{"formula": "Sn2GePb", "sg": "P3m1", "xc": "PBE", "DOS near EF (about ±0.2 eV) [states/eV per atom]": 0.238, "mean Fermi velocity ⟨vF⟩ [10⁵ m/s]": 4.002}
{"formula": "CuTaCo2 intermetallic", "sg": "P4/mmm", "case": "on the lattice of TiTaCo2", "xc": "WC", "net magnetization [μB/atom]": 0.03}
{"formula": "Ge2SbAsS5", "sg": "P3m1", "xc": "rev-vdW-DF2", "formation energy from the elements [eV per atom]": -0.31}
{"formula": "GeSi3O8", "sg": "Immm", "case": "+4.5% shear strain between [010] and [001]", "xc": "PBE", "effective mass of electrons [mₑ]": 0.39}
{"formula": "IrMnCoSi", "sg": "F-43m", "xc": "PBEsol", "remark": "doubtful", "DOS near EF (about ±0.2 eV) [states/eV per atom]": 0.256, "spin polarization near EF [%]": 94.97}
{"formula": "Tl2Ga2Se3Te", "sg": "P3m1", "case": "+2.4% uniaxial strain along [11-20], other dimensions held", "xc": "PBE+D3(BJ)", "mean nearest-neighbor separation [angstrom]": 2.650, "shortest Tl nearest-neighbour distance [angstrom]": 2.720, "longest Tl bond length in the first coordination shell [angstrom]": 2.874}
{"formula": "zirconium sulfide ZrS2", "case": "two-dimensional crystal, -1% biaxial strain in its plane", "xc": "GFN1-xTB (tight binding)", "remark": "without LO-TO splitting", "highest-frequency Γ mode without LO–TO splitting [1/cm]": 292}
{"formula": "titanium niobium nitride Ti5NbN6", "sg": "P-3m1", "case": "+1.5% uniaxial strain along [1-100]", "xc": "rev-vdW-DF2", "DOS near EF (about ±0.4 eV) [states/eV per atom]": 0.447}